- Cl substituting for Co at the Σ9 (221)[1-10] symmetric tilt grain boundary in fluorite CoSi2, substituting for Co 1.4 Å from the boundary plane, one solute atom per 1.27 nm²: r²SCAN (remark: not checked against measurements) segregation energy relative to a substitutional site in bulk CoSi2 (negative = favorable segregation) 0.33 eV
- As substituting for Si at the coincidence interface of Si-terminated CoSi2(111) with N-terminated WC-type TaN(0001), substituting on the most open Si site, one solute atom per 0.86 nm², matched at 7:12 surface cells, rotated by 10.9°, TaN strained by -2.2% and -2.2%: r²SCAN (remark: not checked against measurements; an idealized interface, with no sites tried inside the TaN; a lower structure may exist; the clean interface may be only metastable) segregation energy relative to a substitutional site in bulk CoSi2 (negative = favorable segregation) -0.27 eV